[r2SCAN+rVV10] free-standing HfO2 slab (parent phase: antipolar orthorhombic Pbca, orientation: (211), cation layers: 5), indexing cell 10.0 Å × 5.2 Å × 5.0 Å, H2O uptake of 8 per 89 Å² per side (remark: not checked against measurements): mean cation–OH bond distance for 2-fold coordinated OH at the surface = 2.17 Å, average Bader charge on surface OH groups coordinated to 2 metal atoms = -0.69 e, mean Bader charge of surface H2O species with no bonded cation neighbors = -0.02 e, mean d(M–H2O) for surface H2O bonded to 1 cation = 2.30 Å, average Bader charge of surface H2O bonded to 1 cation = 0.00 e
[r2SCAN+rVV10] Pca2_1 Hf0.5Zr0.5O2 (011) slab in vacuum (8 cation layers), polarization along the c axis, alternating Hf/Zr layers, coverage of 1 HCl per 37 Å² on each surface (remark: not checked against measurements; it may have no barrier to the lower form; only metastable): mean distance from OH to its 2 neighboring cations at the surface with negative polarization charge = 2.19 Å, mean Bader charge on OH bonded to 2 cations at the negative polar face = -0.69 e